tantalum(III) nitride (TaN) in P-6m2, Ni_i diffusion by optB86b-vdW on r2SCAN geometries (remark: not checked against measurements) -> migration energy in the (001) plane 4.16 eV, Em (3D), upper bound 4.59 eV, solution energy at the highest saddle point, relative to bulk Ni 10.51 eV
TiAlN2 in I41/amd, Zn migration by the interstitial mechanism, an ordered alloy by PBEsol on r2SCAN geometries (remark: not checked against measurements) -> migration energy for three-dimensional diffusion 0.69 eV, solution energy at the highest saddle point, relative to bulk Zn 9.99 eV
diffusion of the Cu vacancy along the metastable form of the coincidence interface of Al-terminated θ-CuAl2(001) with Ta-terminated WC-type TaN(0001), domain-matched at 3:15 surface unit cells, 15° twist, TaN carrying strains of 0.1% and -3.7% by RPBE (remark: the same calculation in r2SCAN missed its lab check; an idealized interface; the clean interface may be only metastable) -> Em along [010] 0.77 eV, Em along [-100] 0.77 eV, lowest activation energy for migration along the boundary minus that in the bulk 0.11 eV, migration barrier in the easiest direction minus the bulk's, plus the segregation energy -0.75 eV
zirconium boride (ZrB2) in P6/mmm, Ni_i diffusion by r2SCAN meta-GGA (remark: not checked against measurements) -> migration energy in the (001) plane 1.76 eV, migration energy for three-dimensional diffusion 2.01 eV, energy of the true interstitial relative to the lowest-energy configuration, in which it occupies a host site 1.37 eV, interstitial migration energy Em along a path that never takes a substitutional site 0.39 eV
diamond cubic elemental silicon, Na_i diffusion, path: the lowest for long-range travel, charge +1 by r2SCAN meta-GGA -> activation barrier for hopping 1.20 eV
ruthenium monosilicide (RuSi) in Pm-3m, V_RuV_Si by RPBE (remark: the same calculation in r2SCAN missed its lab check on diffusion in compounds) -> activation barrier for hopping 2.21 eV, Q (formation plus migration), stoichiometric crystal at 300 °C 3.72 eV, activation energy for migration, measured from the lowest-lying metastable configuration on the path 2.21 eV
red copper oxide (Cu2O) in Pn-3m, In_i diffusion, path: the lowest for long-range travel, charge +1 by r2SCAN meta-GGA (remark: not checked against measurements) -> activation barrier for hopping 0.42 eV
adsorbed Sc atom on Sc/Si-terminated ScSi(001) (CrB structure), ideal truncation of the bulk crystal by RPBE (remark: the same calculation in r2SCAN missed its lab check on pure metals' adatoms; uses lower magnetic states in which it wasn't relaxed) -> migration barrier parallel to [100] 1.24 eV, Arrhenius activation energy for diffusion (formation + migration) in direction [100], stoichiometric material at 300 °C 2.64 eV, migration energy Em for motion across [100] 1.71 eV, effective diffusion barrier across [100], formation energy plus migration barrier, stoichiometric crystal at 300 °C 3.10 eV
AuAl2 in Fm-3m, Au vacancy by GGA-PBEsol (remark: the same calculation in r2SCAN missed its lab check on diffusion in compounds) -> activation barrier for hopping 1.84 eV, Q (formation plus migration), stoichiometric crystal at 300 °C 3.79 eV
diffusion of the Ni self-interstitial along the Σ5 (310)[001] symmetric tilt grain boundary in fluorite NiSi2 by RPBE (remark: not checked against measurements; the defect's lowest form includes an antisite, and might come apart; a path might leave an antisite behind) -> Em along [001] 1.20 eV, lowest activation energy for migration along the boundary minus that in the bulk -0.20 eV, migration barrier in the easiest direction minus the bulk's, plus the segregation energy -1.75 eV
cobalt disilicide (CoSi2) in Fm-3m, Ti_i diffusion by PBEsol on r2SCAN geometries (remark: not checked against measurements) -> migration energy for three-dimensional diffusion 3.11 eV, solution energy at the highest saddle point, relative to bulk Ti 1.92 eV
diffusion of the pair of substitutional S and a vacancy on Al sites along the Σ5 (310)[001] symmetric tilt grain boundary in L12 Al3Sc by RPBE (remark: not checked against measurements) -> Em along [001] 1.31 eV, Em along [1-30] 2.04 eV, lowest activation energy for migration along the boundary minus that in the bulk 0.08 eV, migration barrier in the easiest direction minus the bulk's, plus the segregation energy -2.10 eV
W2C in P-31m, Co migration by the vacancy mechanism, on W's site, paired with a vacancy of W by r2SCAN meta-GGA (remark: not checked against measurements; a lower path may be missing; activation energies built on it missed their lab check) -> Em along [001] 2.77 eV, Em (3D), upper bound 2.86 eV, highest transition-state energy among the impurity hops, referenced to the ground-state impurity–vacancy complex 1.44 eV
molybdenum monocarbide (MoC) in P-6m2, vacancy-assisted cobalt migration, substitutional on the C site, paired with V_C by RPBE on r2SCAN geometries (remark: not checked against measurements; activation energies built on it missed their lab check) -> Em along [110] 2.25 eV, upper-bound migration barrier for diffusion in the (001) plane 2.34 eV, Em (3D), upper bound 3.71 eV, highest transition-state energy among the impurity hops, referenced to the ground-state impurity–vacancy complex 2.25 eV
sapphire (aluminum(III) oxide), C_i diffusion, path: the lowest for long-range travel, charge -2 by r2SCAN meta-GGA (remark: not checked against measurements) -> activation barrier for hopping 2.12 eV, volume of migration, defined as +∂Em/∂p 3.6 Å^3, rate of change of the diffusion barrier with equibiaxial tensile strain in the (001) plane 29 meV/%, smallest signed change in migration barrier per unit tensile strain over all orientations, uniaxial stress along [100] -87 meV/%, highest change in migration barrier per unit tensile strain over all orientations, uniaxial stress along [100] 99 meV/%
Al-site vacancy at the Al/Ni-terminated surface of the CsCl-type NiAl(211) slab, ideal truncation of the bulk crystal by RPBE (remark: the same calculation in r2SCAN missed its lab check on pure metals' adatoms) -> migration barrier parallel to [01-1] 1.24 eV, Arrhenius activation energy for diffusion (formation + migration) in direction [01-1], stoichiometric material at 300 °C 1.75 eV